| Compound | Case | Functional | Remark | Jump distance [Å] | max. net displacement of a matrix atom in the diffusion jump [Å] | E_TS − E(shallower site) for that single hop at coarser settings [eV] | Diffusion barrier of that individual hop from its more stable site, with coarser settings [eV] |
|---|---|---|---|---|---|---|---|
| amorphous Si₄₂C₁₀O₆₄ cell representing H-free SiOC with 9 at.% C | one Ar atom, single-cell bottleneck in a ring containing 7 silicon and 7 oxygen atoms, center-to-nearest-atom distance 2.26 Å in the pristine glass, closest approach 2.60 Å between Ar and O | r²SCAN+rVV10 | the glass is a bond-switching model | 7.5 | 0.2 | 1.02 | 1.27 |
| a-Si₄O₅N₂ | one H2O molecule, closest guest–host pair H···O at 1.88 Å, in one cell's bottleneck, bounded by a ring of 6 Si, 1 N and 5 O and centred 1.91 Å from the nearest atom of the glass without the guest | r²SCAN+rVV10 | a learned potential made the glass; for the intact gas, which may also react with the glass | 4.5 | 0.2 | 1.11 | 1.12 |
| Si₂₇C₁₈O₄₅H₅₄ supercell representing low-k OSG (SiCOH) with 2 terminal methyls per 3 Si | one Xe atom, at one supercell's bottleneck, with a closest Xe–H contact of 2.89 Å and its centre 1.8 Å from the nearest atom of the empty host | r²SCAN+rVV10 | the glass is a bond-switching model; the top is approximate, as no saddle converged | 6.2 | 2.0 | 0.46 | 0.68 |
| SiO₂ glass with six Si atoms per OH group (represented by Si₃₆O₇₅H₆) | one Ar atom, single-cell bottleneck in a ring containing 7 silicon and 7 oxygen atoms, center-to-nearest-atom distance 2.17 Å in the pristine glass, closest approach 2.69 Å between Ar and O | r²SCAN+rVV10 | the glass is a bond-switching model | 4.4 | 0.5 | 0.28 | 1.13 |
| a-HfO₂ | one Ne atom, at one supercell's bottleneck, with a closest Ne–O contact of 2.21 Å and its centre 1.56 Å from the nearest atom of the empty host | r²SCAN+rVV10 | a learned potential made the glass; bonds of the glass change; the gas only turns or shifts at the saddle | 0.1 | 0.9 | 0.00 | 0.43 |
| hydrogenated amorphous silicon, with 10% H (modelled as H12Si108) | one N2 molecule, at one cell's bottleneck, in a ring of 16 Si atoms, centred 1.34 Å from the nearest atom of the undisturbed glass, closest contact N to H 2.07 Å | r²SCAN+rVV10 | a learned potential made the glass; for the intact gas, which may also react with the glass | 5.8 | 0.3 | 1.41 | 1.58 |
| amorphous SiBCN with 8 at.% H (Si₂₈B₂₄N₅₄C₈H₁₀ model) | one NH3 molecule, at one supercell's bottleneck, with a closest H–N contact of 1.93 Å and its centre 1.47 Å from the nearest atom of the empty host | r²SCAN+rVV10 | the glass is a bond-switching model; for the intact gas, which may also react with the glass; the gas only turns or shifts at the saddle; counted from a lower form of the glass; a lower path may be missing | 0.7 | 1.0 | 0.57 | 1.23 |
| a-ZrO₂ | one H2 molecule, single-cell bottleneck in a ring containing 4 zirconium and 4 oxygen atoms, center-to-nearest-atom distance 1.66 Å in the pristine glass, closest approach 1.57 Å between H and O | r²SCAN+rVV10 | a learned potential made the glass; for the intact gas, which may also react with the glass | 5.3 | 0.3 | 1.09 | 1.51 |
| amorphous Al2O3 | one Ne atom, at one cell's bottleneck, in a ring of 5 Al and 5 O atoms, centred 1.82 Å from the nearest atom of the undisturbed glass, closest contact Ne to Al 2.01 Å | r²SCAN+rVV10 | a learned potential made the glass | 3.7 | 0.5 | 0.69 | 2.51 |
| hydrogenated amorphous SiC with 42 atomic percent hydrogen (simulated as Si₄₀C₄₄H₆₀) | one HF molecule, at the critical doorway of a single cell, a ring made of 9 Si and 9 C, centred 1.58 Å from the nearest atom in the unperturbed glass structure, closest approach (H–H) of 1.51 Å | r²SCAN+rVV10 | the glass is a bond-switching model | 4.4 | 1.7 | 0.76 | 1.10 |
| Si₃₆N₂₂C₂₈H₅₄ model of a-SiCN:H at 39 at% H | one Kr atom, at the bottleneck in one glass model, encircled by 13 Si, 10 C and 3 N atoms, centred 1.66 Å from the closest atom of the undistorted host, tightest contact 2.51 Å from guest Kr to host H | r²SCAN+rVV10 | the glass is a bond-switching model | 5.7 | 0.2 | 1.03 | 1.19 |
| Si₃₂P₄O₇₄ model of phosphosilicate glass with one phosphorus atom per eight silicon atoms | one HCl molecule, single-cell bottleneck in a ring containing 8 silicon and 8 oxygen atoms, center-to-nearest-atom distance 1.66 Å in the pristine glass, closest approach 1.91 Å between H and O | r²SCAN+rVV10 | the glass is a bond-switching model; for the intact gas, which may also react with the glass | 4.9 | 0.7 | 1.18 | 1.52 |
| Si₄₆N₃₂C₂₆H₂₈ model of a-SiCN:H at 21 at% H | one CH4 molecule, bottleneck in one amorphous cell, ringed by 10 Si, 4 C and 6 N atoms, centred 1.18 Å from the closest atom of the unperturbed matrix, shortest contact d(H–H) = 1.65 Å | r²SCAN+rVV10 | the glass is a bond-switching model; for the intact gas, which may also react with the glass | 6.5 | 0.5 | 1.94 | 2.72 |
| BPSG oxide with atomic ratios B/Si = 3/14 and P/Si = 2/14 (simulation cell Si₂₈B₆P₄O₇₅) | one He atom, at one cell's bottleneck, in a ring of 5 Si, 3 B, 1 P and 9 O atoms, centred 1.91 Å from the nearest atom of the undisturbed glass, closest contact He to B 2.22 Å | r²SCAN+rVV10 | the glass is a bond-switching model | 7.0 | 0.0 | 0.35 | 0.39 |
| a-SiO₂ | one HCl molecule, single-cell bottleneck in a ring containing 7 silicon and 7 oxygen atoms, center-to-nearest-atom distance 2.1 Å in the pristine glass, closest approach 2.06 Å between H and O | r²SCAN+rVV10 | a learned potential made the glass | 4.9 | 0.7 | 0.96 | 1.13 |
| a-Nb₂O₅ | one Ar atom, single-cell bottleneck in a ring containing 7 niobium and 7 oxygen atoms, center-to-nearest-atom distance 1.84 Å in the pristine glass, closest approach 2.46 Å between Ar and O | r²SCAN+rVV10 | a learned potential made the glass; bonds of the glass change | 3.4 | 0.6 | 0.10 | 2.18 |
| a-BN with sp² hybridization | one NH3 molecule, single-cell bottleneck in a ring containing 6 boron and 6 nitrogen atoms, center-to-nearest-atom distance 1.88 Å in the pristine glass, closest approach 1.82 Å between H and N | r²SCAN+rVV10 | the glass is a bond-switching model; for the intact gas, which may also react with the glass; a lower path may be missing | 4.3 | 0.4 | 2.36 | 3.79 |
| hydrogenated amorphous carbon (a-C:H) with 36% H (modelled as C96H54) | one HCl molecule, at one cell's bottleneck, in a ring of 27 C atoms, centred 1.48 Å from the nearest atom of the undisturbed glass, closest contact H to C 1.45 Å | r²SCAN+rVV10 | the glass is a bond-switching model; for the intact gas, which may also react with the glass | 10.2 | 0.0 | 3.97 | 3.98 |
| OSG (SiCOH) with a Si-CH₂-Si to Si-O-Si ratio of 1:3 (Si₃₂C₁₆O₄₈H₃₂ cell) | one He atom, at the bottleneck in one glass model, encircled by 8 Si, 2 C and 6 O atoms, centred 2.17 Å from the closest atom of the undistorted host, tightest contact 2.20 Å from guest He to host H | r²SCAN+rVV10 | the glass is a bond-switching model | 5.9 | 0.0 | 0.23 | 0.23 |
| organosilicate glass (SiCOH) with CH3/Si = 1/3 (Si₃₀C₁₀O₅₅H₃₀ model) | one CH4 molecule, at one supercell's bottleneck, with a closest H–H contact of 2.02 Å and its centre 1.74 Å from the nearest atom of the empty host | r²SCAN+rVV10 | the glass is a bond-switching model | 5.6 | 0.2 | 0.33 | 0.37 |
| a-Ga₂O₃ | one H2 molecule, single-cell bottleneck in a ring containing 5 gallium and 5 oxygen atoms, center-to-nearest-atom distance 1.68 Å in the pristine glass, closest approach 1.93 Å between H and O | r²SCAN+rVV10 | a learned potential made the glass; bonds of the glass change; for the intact gas, which may also react with the glass | 2.6 | 0.9 | 0.18 | 0.73 |
| a-TiO₂ | one Ar atom, at one supercell's bottleneck, with a closest Ar–Ti contact of 2.50 Å and its centre 1.16 Å from the nearest atom of the empty host | r²SCAN+rVV10 | a learned potential made the glass; bonds of the glass change; the gas only turns or shifts at the saddle; the barrier is only a lower bound for its path; a lower path may be missing | 0.5 | 0.8 | 0.04 | 0.11 |
| a-Al₂SiO₅ | one N2 molecule, closest guest–host pair N···O at 2.37 Å, in one cell's bottleneck, bounded by a ring of 3 Al, 3 Si and 6 O and centred 1.59 Å from the nearest atom of the glass without the guest | r²SCAN+rVV10 | a learned potential made the glass; bonds of the glass change | 5.9 | 0.5 | 1.47 | 2.69 |
| carbon-doped oxide (SiCOH) with one CH3 per Si (amorphous Si₂₂C₂₂O₃₃H₆₆ model) | one triplet O2 molecule, at one supercell's bottleneck, with a closest O–H contact of 2.43 Å and its centre 2.02 Å from the nearest atom of the empty host | r²SCAN+rVV10 | the glass is a bond-switching model; the search can miss sites where the gas takes an electron or reacts; a lower path may be missing | 4.7 | 1.4 | 0.14 | 0.31 |
| amorphous Si2N2O | one H2 molecule, at one cell's bottleneck, in a ring of 5 Si, 4 N and 1 O atoms, centred 1.87 Å from the nearest atom of the undisturbed glass, closest contact H to N 1.93 Å | r²SCAN+rVV10 | a learned potential made the glass | 6.3 | 0.1 | 1.57 | 1.80 |
| amorphous SiOCN with 11% H (modelled as Si40O40N18C10H14) | one CO2 molecule, at one cell's bottleneck, in a ring of 8 Si, 1 C, 2 N and 5 O atoms, centred 2.17 Å from the nearest atom of the undisturbed glass, closest contact C to H 2.35 Å | r²SCAN+rVV10 | the glass is a bond-switching model; for the intact gas, which may also react with the glass | 2.2 | 0.1 | 0.10 | 0.13 |
| a-GeS₂ | one He atom, at one supercell's bottleneck, with a closest He–S contact of 2.63 Å and its centre 2.38 Å from the nearest atom of the empty host | r²SCAN+rVV10 | a learned potential made the glass; a lower path may be missing | 6.4 | 0.1 | 0.19 | 0.20 |
| a-HfAl₂O₅ | one He atom, closest guest–host pair He···O at 2.07 Å, in one cell's bottleneck, bounded by a ring of 4 Al, 2 Hf and 6 O and centred 1.83 Å from the nearest atom of the glass without the guest | r²SCAN+rVV10 | a learned potential made the glass | 4.7 | 0.6 | 0.72 | 0.90 |
| a-SiOₓ (x = 1.5, Si₄₄O₆₆ model) | one H2 molecule, single-cell bottleneck in a ring containing 10 silicon and 9 oxygen atoms, center-to-nearest-atom distance 2.51 Å in the pristine glass, closest approach 2.22 Å between H and O | r²SCAN+rVV10 | the glass is a bond-switching model | 5.1 | 0.0 | 0.11 | 0.14 |
| a-Ta₂O₅ | one He atom, single-cell bottleneck in a ring containing 5 tantalum and 5 oxygen atoms, center-to-nearest-atom distance 1.8 Å in the pristine glass, closest approach 2.06 Å between He and O | r²SCAN+rVV10 | a learned potential made the glass; the barrier is only a lower bound for its path | 3.1 | 0.3 | 0.07 | 0.57 |